Simulation summary

tetragonal Sc4 Zn1 in I4/mmm | PBEsol | lowest zone-centre optic mode frequency (negative when imaginary) 99.42 1/cm
MgIn2As2 in P63/mmc | PET-OMat-S (machine-learned potential) | lowest zone-centre optic mode frequency (negative when imaginary) 26.10 1/cm
tetragonal Al1 Cu2 Pt1 in I-4m2 | PBEsol | lowest zone-centre optic mode frequency (negative when imaginary) 111.7 1/cm
rhombohedral As1 Ga3 In1 Sb3 in R3m | PET-OMat-S (machine-learned potential) | lowest zone-centre optic mode frequency (negative when imaginary) 30.85 1/cm
tetragonal Al4 Cu1 Mo1 in P4/mmm | PBEsol | lowest zone-centre optic mode frequency (negative when imaginary) 150.0 1/cm
monoclinic Cu2 Hg1 S3 Se1 Si1 in Cm | PET-OMat-S (machine-learned potential) | lowest zone-centre optic mode frequency (negative when imaginary) 37.82 1/cm
tetragonal Ag2 Ba1 Sb2 in P4/nmm | PBEsol | lowest zone-centre optic mode frequency (negative when imaginary) 19.22 1/cm
KBaSb in F-43m | PET-MAD-S 1.6 (machine-learned potential) | lowest zone-centre optic mode frequency (negative when imaginary) 94.18 1/cm